Task: estimate the r2SCAN+D4 result for Ac2FrSbTe2 in P63/mmc, no. 194.
Answer: shear modulus 17 GPa and Young's modulus 44 GPa

Q: What does r²SCAN give for Zn4Co3 in P-3m1, no. 164?
A: The shear modulus is 63 GPa and the Young's modulus is 162 GPa.

Task: estimate the r²SCAN result for ScBaGe in P4/nmm, no. 129.
Answer: shear modulus 18 GPa and Young's modulus 47 GPa

Task: estimate the r²SCAN result for OsCuO4 in P2/c, no. 13.
Answer: shear modulus 53 GPa and Young's modulus 141 GPa

Q: What does r²SCAN give for Cu3Au-type Pt3Mg?
A: The shear modulus is 85 GPa and the Young's modulus is 224 GPa.

Task: estimate the r²SCAN result for Cs2KYH6 in Fm-3m.
Answer: shear modulus 12 GPa and Young's modulus 29 GPa

Q: What does r²SCAN give for Ga2Be11Pd13 in P4/mmm, no. 123?
A: The shear modulus is 60 GPa and the Young's modulus is 162 GPa.

Task: estimate the r²SCAN result for HfMn2O6 in P-31m, no. 162.
Answer: shear modulus 125 GPa and Young's modulus 321 GPa